Calculated properties

| Formula | Space group | Case | Method | Remark | Result | measured |
|---|---|---|---|---|---|---|
| HfSiC2 | No. 156 | +1.5% biaxial strain in the (0001) plane | PET-MAD-S 1.6 (machine-learned potential) | - | V/N 13.4 A^3/atom | - |
| BiSbTe4 | No. 31 | - | PBE+D3(BJ) | - | calculated band gap 0.00 eV | - |
| K10N3Cl | No. 187 | - | r²SCAN | - | average DOS within approximately ±0.4 eV of the Fermi level 0.467 states/eV per atom | - |
| SrPbZr2O6 | No. 123 | - | r²SCAN | - | density 6.633 g/cm^3; mean nearest-neighbour (NN) spacing 2.245 Å; unit-cell parameter a 4.155 Å; length of lattice vector c 8.314 Å; Zr-site bond length averaged over the 6 nearest neighbours 2.078 Å | - |
| Y2TlAs3 | No. 187 | - | PET-MAD-S 1.6 (machine-learned potential) | without LO-TO splitting | highest Γ-point phonon frequency 193 1/cm | - |
| HfMoCo2Si2 | No. 26 | +1.5% biaxial strain in the (001) plane, other dimensions held | WC | - | average DOS within approximately ±0.4 eV of the Fermi level 0.624 states/eV per atom | - |
| NbGeSb | No. 129 | +3% uniaxial strain along [110], other dimensions held | SevenNet-0 (machine-learned potential) | - | energy relative to the unstrained structure 11.94 meV atom⁻¹; uniaxial tensile stress (negative in compression) 6.270 GPa | - |
| Ni5Zn4Ga | No. 83 | -3.6% uniaxial strain along [001] | PBE | - | V/N 12.1 A^3/atom | - |
| Ca2P | R-3m | - | vdW-DF-cx | - | average DOS within approximately ±0.2 eV of the Fermi level 0.599 states/eV per atom; average Fermi velocity 3.164 10⁵ m/s | - |
| NbTi3C4 | No. 47 | - | PBEsol | - | V/N 10.2 A^3/atom | - |
| Ni3Zn3Ge2 | No. 6 | +0.5% biaxial strain in the (001) plane | PBEsol | - | unit-cell parameter a 4.455 Å; b-axis lattice constant 4.225 Å; length of lattice vector c 5.327 Å; density 8.571 g/cm^3; mean nearest-neighbour (NN) spacing 2.505 Å; shortest Ni–neighbor distance in the first coordination shell 2.497 Å | - |
| In3Li5O4 | No. 12 | - | PBE | - | Li-site bond length averaged over the 2 nearest neighbours 1.893 Å | - |
| RuIr2Si6 | No. 139 | - | RPBE | - | V/N 15.7 A^3/atom | - |
| NiAs-type CrSb | - | spins alternating (0001) planes | PBE | - | average DOS within approximately ±0.4 eV of the Fermi level 0.404 states/eV per atom; maximum local spin moment 2.594 μB; energy relative to the FM-initialized state -111.5 meV per Cr atom | CrSb (NiAs type, P63/mmc): ordered moment = 2.8 μB (for Cr, neutron diffraction) |
| Nb3Sb | Pm-3n | +1% biaxial strain in the (111) plane | r²SCAN | - | unit-cell parameter a 5.300 Å; density 8.938 g/cm^3; mean nearest-neighbour (NN) spacing 2.726 Å; shortest Nb–neighbor distance in the first coordination shell 2.650 Å; largest Nb–ligand distance in the first coordination shell 3.285 Å; relative change in the (111) interplanar spacing -0.936 % | unstrained Nb3Sb (β-W, Pm-3n): a = 5.263 Å, density = 9.126 g/cm³ |
| rock-salt ScN | Fm-3m | +2% biaxial strain in the (111) plane | PBEsol | - | lowest optical-branch frequency at the BZ center (negative for an imaginary mode) 269.7 1/cm | - |